First-principles data

compound & space group & system & functional & remark & CBM depth below vacuum [eV] \\
\hline
CdPb2SeTe2(110) surface & C2/m, #12 & 8.3-Å-thick slab & TM & - & 3.4 \\
TiLi2N2(11-20) surface & P-3m1, #164 & 4.6-Å-thick slab & r2SCAN & - & 2.7 \\
TaTlRa2O6(110) surface & Fm-3m, #225 & 9.0-Å-thick slab & r2SCAN & - & 5.1 \\
TaLaN2O(010) surface & Pbcm, #57 & 11.2-Å-thick slab & r2SCAN & - & 3.4 \\
CaSn2Te3 & Immm & (001) surface, 13.4 Å film & r2SCAN & - & 4.5 \\
InI2 & - & (001) surface slab, thickness ≈ 11 Å & LDA & - & 4.2 \\
PaCs2F7(001) surface & C2/c, #15 & 3.5-Å-thick slab & PBEsol & - & 3.1 \\
HMnCl3 & - & 2D slab & HSE12 & - & 2.3 \\
Ga2InBAs4(010) surface & Cm, #8 & 9.8-Å-thick slab & PBEsol & - & 4.3 \\
Ba2ThCu2Se5 & C2/m & (010) surface, 6.3 Å film & r2SCAN & - & 3.4 \\
Cs2ScAgF6 & Fm-3m & (110) surface, 9.5 Å film & PBEsol & - & 3.3 \\
RhNbSb(110) surface & F-43m, #216 & 8.7-Å-thick slab & r2SCAN & - & 4.4 \\
ZrTl2Br6(110) surface & C2/m, #12 & 11.9-Å-thick slab & HSE12 & doubtful: the cells may differ in a second way, such as a distortion that only some of them made, so their differences needn't come from the stated change & 3.6 \\
HgPb2O2Cl2(010) surface & C2/m, #12 & 7.8-Å-thick slab & HSE06 & - & 2.7 \\
BaMgH4 & Cmcm & (110) surface, 3.9 Å film & r2SCAN & - & 1.4 \\
CuKTe(11-20) surface & P63/mmc, #194 & 11.0-Å-thick slab & PBEsol & - & 2.6 \\